Computed values

Compound; Space group; Case; Theory; Remark; Result
gaseous OsOCl3; -; name: trichlorooxoosmium; ωB97M-V without VV10//ωB97X-D3(BJ); -; dipole moment 1.01 D
aqueous [CdCl3(OH)(H2O)]²⁻; -; trigonal bipyramidal, singlet; ωB97M-V/SMD//B3LYP-D4 with 12 explicit outer waters; -; total intrinsic atomic orbital charge on the outer waters -0.56 e
amorphous In-Ga-Zn-O (In:Ga:Zn = 2:1:1); -; In atom (bonded to 6 O at 2.10 to 2.35 Å), quenched structure 5, no defects; LAK on r2SCAN geometries; "such values missed their lab check, which had only other elements; a learned potential made the glass; the sign means little, as η is near 1"; quadrupole coupling C_Q of ¹¹⁵In 206 MHz
hydroxylated α-Al2O3(0001), with 15.3 bridging OH per nm²; -; "surface O atom (bonded to 2 Al, and to Si of the adsorbate; accepting an H bond from O; 0.2 Å above the adsorbate-free surface's top heavy atom) beside the adsorbed product of the step O-H* + Si(nPr)Cl3 → O-Si(nPr)Cl2* + HCl, coverage 0.73 per nm²"; HSE06 ΔSCF on r2SCAN+rVV10 geometries; "its lab check passed, but had no case like this; the product may have lower forms"; "core-level O 1s binding energy (from the vacuum level of the adsorbate-free surface, calibrated to one measured line) 535.15 eV; core-level O 1s binding-energy shift (relative to the substrate's own line) 0.99 eV"
the aqueous cleavage of the Si-O bond of Si(OSiH3)2Cl-OSiH3 (a cluster model of SiO2) by acid hydrolysis with H3O⁺; -; 3 further explicit waters, etchant at 1 mol/L, associative path; ωB97M-V/SMD//B3LYP-D4; "this method missed its lab check; a lower path may exist; probably too high, as the hydronium must stay beside the bond"; "Gibbs energy barrier at 25 °C (largest rise from the reactants or any minimum reached first) 115.9 kJ/mol; log10 of the Eyring rate per bond in s⁻¹ (25 °C, 1 mol/L of etchant) -7.5; log10 of the second-order Eyring rate constant per bond in L mol⁻¹ s⁻¹ (25 °C, dilute limit) -7.5"
Ta at the coincidence interface of Ru(0001) with Ta-terminated WC-type TaN(0001); -; Γ = 1/1.01 atoms/nm², 16:13 interface supercell, twisted by 13.9°, TaN lattice strained 2.2% and 2.2%; RPBE; "the same calculation in r2SCAN missed its lab check; an idealized interface, with no sites tried inside the TaN; the conductor would break within itself first"; Rice-Wang change in the work of separation per solute atom (negative if embrittling) (solute on the Ru fracture surface) -0.28 eV
neutral P atom interacting with a neutral Bi atom in vacuum; -; lowest-energy state found, separate α and β spatial orbitals; scalar-relativistic r2SCAN; -; "expectation value of S² (0.7 Å apart) 0.00; expectation value of S² (0.8 Å apart) 0.00; expectation value of S² (0.9 Å apart) 0.00; expectation value of S² (1 Å apart) 0.00; expectation value of S² (1.1 Å apart) 0.00; expectation value of S² (1.2 Å apart) 0.00"
Mo-site Re in free-standing 2H-MoS2 single layer; -; -; rev-vdW-DF2; such values missed their lab check; "transition level above valence band (0/-1) 2.02 eV; transition level below conduction band (0/-1) -0.29 eV; transition level relative to the vacuum level (0/-1) -4.14 eV"
Cu; Fm-3m, no. 225; pair of substitutional silicon (replacing copper) and interstitial carbon atoms, 108-site supercell, pair distance 1.84 Å, no shared host neighbors, C coordinated to 5 Cu; RPBE on rescaled r2SCAN geometries; not checked against measurements; binding energy (positive if they attract) 0.181 eV
amorphous In-Ga-Zn-O (In:Ga:Zn = 1:1:4); -; "Ga atom (bonded to 4 O; 3.85 Å from the defect) at interstitial H (charge -1; as a hydroxyl; nearest metals Ga at 2.5 Å, Zn at 2.7 Å, In at 2.8 Å, Ga at 3.4 Å and Zn at 3.6 Å)"; r2SCAN; "such values missed their lab check; a learned potential made the glass; metals trap two of the electrons, and in HSE06 such forms are almost never as stable as charge +1; includes a lasting rearrangement of the glass"; "quadrupole coupling C_Q of ⁷¹Ga -16.5 MHz; field-gradient asymmetry η 0.17"
amorphous Ga2O3; -; O atom (bonded to 3 Ga at 1.85 to 1.93 Å), defect-free, quenched sample 2; HSE06 on r2SCAN geometries; "such values missed their lab check; a learned potential made the glass"; quadrupole coupling C_Q of ¹⁷O 5.28 MHz
the reaction SiF(CH3)2* → Si(CH3)2* + F* on Ru(0001); -; -; harmonic transition-state theory on RPBE//rev-vdW-DF2; -; "log10 of the forward rate constant in s⁻¹ (200 °C) 3.2; log10 of the forward rate constant in s⁻¹ (300 °C) 4.9; log10 of the forward rate constant in s⁻¹ (400 °C) 6.1; log10 of the backward rate constant in s⁻¹ (300 °C, per site at unit coverages) 9.9"
a-InGaO (In:Ga = 3:1); -; In atom (bonded to 6 O at 2.10 to 2.50 Å), quenched structure 3, no defects; r2SCAN; "such values missed their lab check, which had only other elements; a learned potential made the glass"; "quadrupole coupling C_Q of ¹¹⁵In -184 MHz; field-gradient asymmetry η 0.84"
NiAl (CsCl prototype), Σ3 (111)[1-10] symmetric tilt grain boundary, Ru on Al site; -; solute coverage of one atom per 0.57 nm²; PBEsol; not checked against measurements; Rice-Wang change in the work of separation per solute atom (negative if embrittling) (solute at its most stable site on either fracture surface) -0.17 eV
wurtzite GaN; -; As dopant on a Ga site, lowest formation energy configuration for each q; HSE06; not checked against measurements; "lowest principal value of the elastic dipole (positive if it expands the crystal) (charge 0) 3.2 eV; middle principal value of the elastic dipole (positive if it expands the crystal) (charge 0) 3.2 eV; highest principal value of the elastic dipole (positive if it expands the crystal) (charge 0) 15.3 eV"
polar orthorhombic (Pca21) HfO2; -; (111) film at -3% biaxial strain, uniform polarization reversal through the tetragonal structure; r2SCAN+rVV10; the tetragonal structure is distorted; "volume per cation site (at the transition state) 32.91 Å³; calculated band gap (at the transition state) 5.20 eV"